Simulation summary

amorphous phase of In-Ga-Zn-O with 2:3:1 cation stoichiometry, O atom (bonded to 1 In and 2 Ga; 2.94 Å from the defect) at interstitial H (charge -1; as a hydroxyl; nearest metals Zn at 2.4 Å, Ga at 2.6 Å, In at 2.7 Å, In at 2.8 Å and Ga at 3.0 Å) by LAK on r2SCAN geometries (remark: such values missed their lab check; a learned potential made the glass; it may ionize in a larger cell; metals trap two of the electrons, and in HSE06 such forms are almost never as stable as charge +1) → ¹⁷O QCC (C_Q) 5.97 MHz
amorphous phase of In-Ga-Zn-O with 1:1:2 cation stoichiometry, O atom (bonded to 1 In, 1 Ga and 1 Zn; 3.14 Å from the defect) at interstitial H (charge +1; as a hydroxyl; nearest metals Ga at 2.5 Å, In at 2.7 Å, Zn at 2.7 Å, Zn at 2.7 Å and Zn at 2.9 Å) by r2SCAN meta-GGA (remark: such values missed their lab check; a learned potential made the glass) → ¹⁷O QCC (C_Q) 5.20 MHz, η_Q 0.52
amorphous In-Zn oxide (In:Zn = 1:2), O atom (bonded to 2 In and 2 Zn; 2.87 Å from the defect) at an O vacancy (charge 0; the missing O was bonded to 1 In and 3 Zn; nearest metals Zn at 1.7 Å, In at 2.4 Å, Zn at 2.4 Å, Zn at 2.7 Å and Zn at 3.0 Å) by r2SCAN meta-GGA (remark: such values missed their lab check; a learned potential made the glass) → ¹⁷O QCC (C_Q) -1.75 MHz, η_Q 0.58
amorphous In-Ga-Zn oxide (In:Ga:Zn = 1:3:6), O atom (bonded to 1 Ga and 3 Zn; 3.34 Å from the defect) at an O vacancy (charge +2; the missing O was bonded to 2 Ga and 2 Zn; nearest metals Zn at 2.1 Å, Ga at 2.5 Å, Zn at 2.5 Å, Ga at 3.3 Å and Ga at 3.3 Å) by HSE06 on r2SCAN geometries (remark: such values missed their lab check; a learned potential made the glass; includes a lasting rearrangement of the glass) → ¹⁷O QCC (C_Q) -2.28 MHz
non-crystalline In2O3, O atom (of a hydroxyl; neighbours In at 2.15 Å (which has 6 O), In at 2.25 Å (6 O), In at 2.27 Å (6 O); H at 0.992 Å; 0.99 Å from the defect) at interstitial H (charge +1; as a hydroxyl; nearest metals In at 2.6 Å, In at 2.6 Å, In at 2.6 Å, In at 2.7 Å and In at 2.8 Å) by HSE06 on r2SCAN geometries (remark: such values missed their lab check; a learned potential made the glass) → ¹⁷O QCC (C_Q) -4.74 MHz, η_Q 0.88
amorphous In-Zn-O with In:Zn = 1:1, O atom (bonded to 2 In and 1 Zn; to 2 In and 2 Zn without the defect; 3.47 Å from the defect) at an O vacancy (charge +2; the missing O was bonded to 1 In and 3 Zn; nearest metals In at 1.9 Å, Zn at 2.2 Å, Zn at 2.6 Å, Zn at 3.0 Å and Zn at 3.3 Å) by LAK on r2SCAN geometries (remark: such values missed their lab check; a learned potential made the glass; includes a lasting rearrangement of the glass) → ¹⁷O QCC (C_Q) 4.89 MHz
reduced-density amorphous InGaZnO4 (ρ = 5.24 g cm⁻³), O atom (bonded to 2 In and 2 Zn; 2.96 Å from the defect) at an O vacancy holding two H (charge 0; as two H on metals; the missing O was bonded to 1 In, 1 Ga and 1 Zn; nearest metals Ga at 1.7 Å, Zn at 2.0 Å, In at 2.6 Å, Zn at 3.0 Å and In at 3.6 Å) by HSE06 on r2SCAN geometries (remark: such values missed their lab check; a learned potential made the glass; includes a lasting rearrangement of the glass) → ¹⁷O QCC (C_Q) 3.57 MHz
amorphous phase of In-Ga-Zn-O with 3:1:2 cation stoichiometry, O atom (bonded to 4 In; 2.23 Å from the defect) at interstitial H (charge -1; as a hydroxyl; nearest metals Ga at 2.3 Å, In at 2.6 Å, In at 2.8 Å, In at 2.8 Å and Ga at 3.0 Å) by r2SCAN meta-GGA (remark: such values missed their lab check; a learned potential made the glass; it may ionize in a larger cell; metals trap two of the electrons, and in HSE06 such forms are almost never as stable as charge +1) → ¹⁷O QCC (C_Q) -2.44 MHz, η_Q 0.75